Calculated properties

Crystal  System  Functional  Remark  Quadrupole coupling C_Q of ¹⁷O [MHz]  Field-gradient asymmetry η
a-InGaZnO4 obtained at a quenching rate of 3 K ps⁻¹  O atom (bonded to 2 Ga and 1 Zn; to 2 Ga and 2 Zn without the defect; 2.79 Å from the defect) at an O vacancy (charge +2; the missing O was bonded to 2 In, 1 Ga and 1 Zn; nearest metals In at 2.4 Å, In at 2.5 Å, Zn at 2.5 Å, Ga at 2.9 Å and Ga at 3.4 Å)  r2SCAN  such values missed their lab check; a learned potential made the glass  5.96  0.31